Computed values

1. Ti substituting for Ni at the (011) twin boundary in MnP-type NiSi, one solute atom per 0.66 nm²: RPBE (remark: not checked against measurements) lowest segregation energy, referenced to a substitutional site in bulk NiSi (negative values favour segregation) -0.30 eV
2. gas-phase dissociation AlMe2(NH3) → AlMe(NH3) + CH3: B2GP-PLYP-D3(BJ)//ωB97X-D3(BJ) (remark: not checked against measurements) bond dissociation energy (BDE) at 0 K 2.27 eV
3. amorphous SiN:H network in which H makes up 20% of the atoms (Si44N62H26 cell), one Ne atom, site of lowest insertion energy in one supercell, nearest atom of the unperturbed glass 2.27 Å from its center, tightest contact Ne–H 2.31 Å: rev-vdW-DF2 on r²SCAN+rVV10 geometries (remark: not checked against measurements; the glass is a bond-switching model) solution energy (relative to the free gas, negative if bound) 0.03 eV
4. ZrO2 in the tetragonal P42/nmc structure with Ba replacing 6.25% of the cations, charge-balanced by vacancies on 3.12% of the O sites, lattice-matched to the polar phase's (001) plane under 0% biaxial strain, own minimum-energy orientation, cation disorder from a single Zr30Ba2O62 SQS: r²SCAN+rVV10 (remark: the tetragonal cell is distorted, and is tetragonal only on average) average volume per cation 34.77 Å^3, σ_∥ (mean in-plane stress, tensile positive) 3.4 GPa
5. amorphous SiO2 surface bearing 4.1 OH groups per nm², reaction O-[C3H9Si]* + Ru(EtCp)2 → O-Ru(EtCp)* + [C3H9Si]EtCp (Ru(EtCp)2 = bis(ethylcyclopentadienyl)ruthenium) at a full inhibitor layer of hexamethyldisilazane (bound by SiMe3(NHSiMe3) + H* → SiC3H9* + SiC3H11N; 2.8 per nm²), less one molecule per cell,, 10 Pa gas pressure, 1.45 nm² cell: transition-state theory on optB88-vdW//r²SCAN+rVV10 (remark: not checked against measurements; a higher saddle may lie on the way; from a constrained structure, not a true saddle; one patch of a glass that a learned potential made; the slab has a lower form; with estimated vibrations) log10 of the first-order rate constant for reaction of the adsorbed species, in s⁻¹, at 250 °C -25.2
6. gaseous Mo(OMe)4: ωB97M-V//PBE0-D3(BJ) (remark: a ground state's spin is unsure) singlet–triplet gap, E(triplet) − E(singlet) 3.0 kJ mol⁻¹
7. amorphous Ga-Zn oxide (Ga:Zn = 1:1), O atom (neighbours Ga at 1.91 Å (which has 4 O), Ga at 1.91 Å (4 O), Zn at 2.01 Å (3 O), Zn at 2.14 Å (4 O); 2.68 Å from the defect) at an O vacancy holding one H (charge +1; as H on metal; the missing O was bonded to 1 Ga and 3 Zn; nearest metals Zn at 1.7 Å, Zn at 1.8 Å, Zn at 2.6 Å, Ga at 3.2 Å and Ga at 3.2 Å): LAK ΔSCF on r²SCAN geometries (remark: not checked against measurements; a learned potential made the glass; includes a lasting rearrangement of the glass; without the cell's charged background, about 0.2 eV higher per unit of positive charge) O 1s XPS binding energy shift vs. the mean over O atoms in the defect-free film 0.80 eV
8. GaAs, B_Ga–V_Ga center, charge -3, atom: B with 4 As at 2.13 to 2.19 Å, part of the defect: r²SCAN ΔSCF (remark: such values missed their lab check, which had only other elements; one k-point can split like atoms by about 0.3 eV) ΔE_B(B 1s) relative to B_Ga (q = 0) -0.92 eV, B 1s BE shift due to initial-state effects, relative to the B-on-Ga defect at q = 0 -0.94 eV, final-state contribution to the B 1s core-level shift relative to B on the Ga site in charge state 0 0.02 eV